Simulation summary

formula; functional; interface energy E_int [J m-2]
MoNi4 contact on Ge(110); r²SCAN; 0.52
ScGa2 contact on Ge(001); r²SCAN; 0.48